Simulation summary

| Formula | Case | Method | Remark | Result |
|---|---|---|---|---|
| a-SiO₂ surface at a coverage of 4.1 OH/nm² | band of the bend of CH bonded to two C and Hf (mixed with the C-C stretch of CH bonded to two C and Hf; the 3rd highest in wavenumber of 6 such; 2 modes per cell) at the reacting site after the step O-H* + (O)2Hf(C5H5)(NMe2)* → (O)3Hf(C5H5)* + HNMe2 (earlier: HfCp(NMe2)3 binds at O-H and loses NMe2 as HNMe2, then the grafted group loses NMe2 as HNMe2 to another O-H), slab model with a cell area of 1.5 nm² | rev-vdW-DF2 | not checked against measurements; one small patch, and a learned potential made the glass; the product may have lower forms | IR band intensity per simulation cell (electric field along the surface normal) 1.1 km/mol |
| hydroxyl-terminated monoclinic HfO₂(1̄11) with 2.3 terminal and 2.3 bridged OH per nm² | band of the O-H stretch of OH bonded to Hf (one mode per cell) at the reacting site before the step O-H* + Si(nPr)Cl3 → O-Si(nPr)Cl2* + HCl, slab model with a cell area of 1.3 nm² | rev-vdW-DF2 | not checked against measurements | IR band intensity per simulation cell (electric field along the surface normal) 12 km/mol |
| Ru(0001) with a (2×2) O adlayer at quarter-monolayer coverage in hcp hollows | band of the bend of CH bonded to two C and Ru (the 2nd highest in wavenumber of 5 such; 2 modes per cell) at the reacting site after the step RuCp2 → C10H9Ru* + H* (RuCp2 dissociates at a C-H bond of a ring), slab model with a cell area of 1.0 nm² | PBEsol | not checked against measurements; the product may have lower forms | IR band intensity per simulation cell (electric field along the surface normal) 0.3 km/mol |
| H/Si(100)-(2×1) at 1 ML coverage (one H on each dimerized Si) | band of the bend of BH bonded to B and Si (mixed with the torsion of BH2 bonded to B; wag of BH2 bonded to B; the lower in wavenumber of 2 such; one mode per cell) at the reacting site after the step Si-H* + B2H6 → Si-B2H5* + H2, slab model with a cell area of 1.2 nm² | r2SCAN+rVV10 | not checked against measurements; the product may have lower forms | IR band intensity per simulation cell (electric field along the surface normal) 0.0 km/mol |
| hydroxylated α-Al2O3(0001), with 15.3 bridging OH per nm² | band of the umbrella of CH3 bonded to Al (the higher in wavenumber of 2 such; 4 modes per cell) at the reacting site after the step O-SiMe3* + Al2Me6 → O-Al2Me5* + SiMe4 (earlier: SiMe3(NMe2) binds at O-H and loses NMe2 as HNMe2), 1.4 nm² cell | PBEsol | not checked against measurements; the product may have lower forms | IR band intensity per simulation cell (electric field along the surface normal) 51 km/mol |
| pristine Mo(110) | band of the rock of CH3 bonded to three Mo (the higher in wavenumber of 2 such; one mode per cell) at the reacting site after the step NMe2* → NMe* + CH3* (earlier: NMe2 is adsorbed alone), slab model with a cell area of 1.1 nm² | r2SCAN+rVV10 | not checked against measurements; the product may have lower forms | IR band intensity per simulation cell (electric field along the surface normal) 0.0 km/mol |
| one-third dissociated H₂S monolayer on zinc-blende ZnS(110) (one molecule per surface Zn, fragments SH and H) | band of the S-H stretch of hydrogen-bonded SH2 bonded to Zn (the higher in wavenumber of 2 such; one mode per cell), slab model with a cell area of 1.2 nm² | PBEsol | not checked against measurements; rough, from few k-points | infrared band strength per cell, summed over the two in-plane axes 1800 km/mol |
| β-Si3N4(0001) with 6.0 NH2 and 6.0 NH per nm² | band of the N-H stretch of weakly hydrogen-bonded NH2 bonded to Hf and Si (the lower in wavenumber of 2 such; one mode per cell) at the reacting site after the step N-H* + HfBr4 → N-HfBr3* + HBr, 1.5 nm² cell | r2SCAN+rVV10 | not checked against measurements; the product may have lower forms | IR band intensity per simulation cell (electric field along the surface normal) 41 km/mol |
| amorphous InGaZnO4 with 6.9 OH per nm² | band of the twist of CH2 bonded to C and N (mixed with the rock of CH3 bonded to C; the lower in wavenumber of 2 such; one mode per cell) at the reacting site before the step O-H* + O-SiH2(NEt2)* → (O)2SiH2* + HNEt2 (earlier: SiH2(NEt2)2 binds at O-H and loses NEt2 as HNEt2), 1.2 nm² cell | rev-vdW-DF2 | not checked against measurements; one small patch, and a learned potential made the glass | IR band intensity per simulation cell (electric field along the surface normal) 3.2 km/mol |
| Ge(100)-(2×1) with 0.5 ML SH and 0.5 ML H (one of each on every dimer, SH all on one side of the row) | band of the S-H stretch of SH bonded to Ge and Hf (one mode per cell) at the reacting site after the step S-H* + HfCl4 → S-HfCl3* + HCl, slab model with a cell area of 1.3 nm² | PBEsol | not checked against measurements; the product may have lower forms; rough, from few k-points | infrared band strength per cell, summed over the two in-plane axes 32 km/mol |
| pristine Rh(111) | band of the C-C stretch of CH bonded to two C and Rh (mixed with the bend of CH bonded to two C and Rh; the higher in wavenumber of 2 such; 2 modes per cell) at the reacting site before the step C5H5* + H* → CpH (earlier: CpH dissociates at a bond to H), slab model with a cell area of 1.0 nm² | PBEsol | not checked against measurements | IR band intensity per simulation cell (electric field along the surface normal) 0.0 km/mol |